Calculated properties

substrate-free ZrO2 film 3 cation layers thick, cut parallel to the (211) plane of the antipolar Pbca crystal, indexed on a 10.1 × 5.3 × 5.1 Å cell, bare by r²SCAN+rVV10 (remark: the same calculation in HSE06 missed its lab check; the k-mesh can miss a band edge) => IP (bulk VBM, average of both sides) 7.42 eV
a free-standing (001) film of 8 cation layers cut from monoclinic (P21/c) HfO2, bare by one-shot HSE06 on r²SCAN+rVV10 orbitals and geometries (remark: this method missed its lab check; the k-mesh can miss a band edge) => IP (bulk VBM, average of both sides) 8.49 eV